First-principles data

When an oxygen-on-nitrogen substitution (ON) in beta-Si3N4 (P6_3/m) (N sublattice position coordinated by 3 Si atoms, mean separation 1.74 Å, total spin magnetization 1 μB (charge state -2), 0 μB (charge state -3), metastable state of the -3 defect) is calculated with hybrid DFT (HSE06) (remark: it has rearranged away from the named sites; one charge is never the lowest (negative U); such energies were too low in their lab check), the vertical photoionization energy (electron release from charge -3) is 1.91 eV and the vertical emission energy if radiative (hole capture at charge -3) is 3.86 eV.
We ran DFT (r2SCAN) on interstitial Ag in 4H-SiC (P63mc) (net spin 0 μB at charge +1 and 1 μB at charge 0) (remark: one charge is never the lowest (negative U); such energies were too low in their lab check) and found that its vertical photoionization energy (electron release from charge 0) is 1.46 eV and its vertical emission energy if radiative (hole capture at charge 0) is 1.14 eV.
When a tellurium-on-oxygen substitution (TeO) in monoclinic ZrO2 (P2_1/c) (O sublattice position coordinated by 4 Zr atoms, mean separation 2.21 Å, total spin magnetization 1 μB (charge state +5), 0 μB (charge state +4), metastable state of the +4 defect) is calculated with DFT (r2SCAN) (remark: it has rearranged away from the named sites; one charge is never the lowest (negative U); an unsure charge correction; the host also self-traps holes; such energies were too low in their lab check), the vertical photoionization energy (hole release from charge +5) is 1.52 eV.
When a fluorine-on-oxygen substitution complexed with a missing oxygen atom (FO–VO) in monoclinic HfO2 (4-fold Hf-coordinated O site (mean distance 2.20 Å) and 3-fold Hf-coordinated O site (mean distance 2.08 Å), total magnetic moment 0 μB for q = -1 and 1 μB for q = -2) is calculated with HISS (remark: a lower electronic state was found; such values missed their lab check), the vertical photoionization energy (electron release from charge -2) is 1.10 eV.